Computed values

Within DFT (PBEsol), As1 Cs1 H2(010) surface [Cm] (5.9 Å thick layer) is found to have a CBM depth below vacuum of 1.64 eV.

Within r²SCAN+D3(BJ), the (010) surface of Cu2V2O7 [Fdd2] (5.1 Å film) (remark: not the ground state) is found to have a CBM depth below vacuum of 6.60 eV.

Within r²SCAN+rVV10, the (100) surface of Sr2AlBiO6 [I4/m] (5.6 Å film) is found to have a CBM depth below vacuum of 4.03 eV.

Within r²SCAN+D3(BJ), a nanosheet of Bi1 In3 Sb2 Te9 [Cm] (1L) (remark: doubtful) is found to have a CBM depth below vacuum of 4.83 eV.

Within r²SCAN+D3(BJ)-ATM, Ca2 S4 Si1(001) surface [Fddd] (11.2 Å thick layer) is found to have a CBM depth below vacuum of 3.16 eV.

Within DFT (PBEsol), Ba1 O8 Ru1 V2(10-10) surface [P-3m1] (9.5 Å thick layer) is found to have a CBM depth below vacuum of 4.07 eV.

The (100) surface of HoAgTe2 [P-421m] (3.5 Å film) was studied in r2SCAN meta-GGA, where its CBM depth below vacuum equals 5.21 eV.

Ba2 Hf1 S2 Se2(100) surface [I4/mmm] (12.3 Å thick layer) was studied in HSE06 hybrid DFT, where its CBM depth below vacuum equals 3.38 eV.

Within HSE06 hybrid DFT, C3 Si2 Ti1(11-20) surface [P3m1] (4.7 Å thick layer) is found to have a CBM depth below vacuum of 4.46 eV.

Within r²SCAN+D3(BJ)-ATM, Ag1 Cu1 S1(100) surface [Pnma] (4.0 Å thick layer) is found to have a CBM depth below vacuum of 3.14 eV.

Within HSE06 hybrid DFT, Mg1 N4 W1 Zn2(100) surface [I-42m] (7.0 Å thick layer) is found to have a CBM depth below vacuum of 5.44 eV.

Within r2SCAN meta-GGA, the (100) surface of FrK2NbO4 [I-42m] (13.0 Å film) is found to have a CBM depth below vacuum of 1.98 eV.